Computed values

[PBE0] In5GaAl4P4As6 in Pm (remark: doubtful: it includes the strain energy of another functional's geometry): E_mix (ref. Ga3Al2P2As3 and In3Al2P2As3, both Cm) = 0.468 meV/atom
[WC] In2GaAl2P2As3 in Pm (remark: doubtful: it includes the strain energy of another functional's geometry): E_mix (ref. Ga3Al2P2As3 and In3Al2P2As3, both Cm) = -2.275 meV/atom